[PBEsol+SOC] tetragonal lithium iridium oxide Li4IrO4 (space group I4/m) (remark: not the ground state): magnetic moment = 0.3 μ_B/atom
[GGA-PBEsol] hexagonal scandium nickel gallium germanide Sc3NiGa3Ge2 (space group P-62m): bulk modulus B_0 = 102 GPa
[HSE] Ba4PBiS (space group I4mm): formation energy = -1.3 eV atom⁻¹
[vdW-DF] C4H12Cl2CoN20 (space group P4nc), at 16 GPa: electron effective mass = 1.18 mₑ